formula & system & functional & V/N$_{cation}$ [Å^3] & mean biaxial stress (tension positive) [GPa] \\
\hline
monoclinic (P21/c) ZrO2 with Ba on 3.12% of the cation sites and compensating vacancies on 1.56% of the O sites & clamped to the polar phase's (001) plane at -1% biaxial strain, in its own lowest orientation, one quasi-random Zr31BaO63 cell & r2SCAN+rVV10 & 34.61 & -4.8 \\